Calculated properties

Q: What does r²SCAN+D3(BJ) give for Ti2SiSbTe2 (P-4m2, tetragonal) (in the Ti2SiAsTe2 lattice)?
A: The average DOS within approximately ±0.2 eV of the Fermi level is 0.405 states/eV per atom, the arithmetic mean of the Voigt and Reuss shear moduli is 45.15 GPa, the aggregate Young's modulus Y (VRH) is 112.9 GPa, the c11 is 217.2 GPa, the c12 is 96.76 GPa and the c13 is 36.66 GPa.

Task: estimate the MS-B86bl result for ZnHg2SSe2 (P3m1, trigonal) (under 3 GPa).
Answer: average DOS within approximately ±0.2 eV of the Fermi level 0.415 states/eV per atom

Task: estimate the r2SCAN meta-GGA result for Hf3Si (Pmmn, orthorhombic).
Answer: average DOS within approximately ±0.2 eV of the Fermi level 0.507 states/eV per atom

Task: estimate the TM result for Pd4AuIn (C2/m, monoclinic).
Answer: average DOS within approximately ±0.2 eV of the Fermi level 0.473 states/eV per atom